First-principles data

clean (110) surface of GaAs, recoil ejection of As from the surface, kick 25° from the outward normal at a random open azimuth to the As atom, which has 3 As-Ga bonds to the surface and is outermost, 1.35 nm² cell at 0 K, one trajectory after a recoil of 9.215 eV | r²SCAN molecular dynamics | m(As) within the atomic spheres at t = 12.41 fs 0.00 μB | m(As) within the atomic spheres at t = 24.53 fs 0.00 μB | m(As) within the atomic spheres at t = 38.1 fs 0.25 μB | m(As) within the atomic spheres at t = 56 fs 0.82 μB | m(As) within the atomic spheres at t = 75.51 fs 0.91 μB | m(As) within the atomic spheres at t = 96.64 fs 1.00 μB